Computed values

When TiN (Fm-3m) (in tension along [111], other stresses relaxed) is calculated with DFT (r2SCAN) (remark: past the first instability in r2SCAN), the distance between the Ti-N neighbours that the load stretches most (at 47.5% tensile strain) is 2.443 Å.